{"formula": "AlGa₂P₃", "sg": "Imm2, #44", "case": "external pressure of 8 GPa", "xc": "r2SCAN", "Debye temperature ΘD from the average sound velocity [K]": 483.5}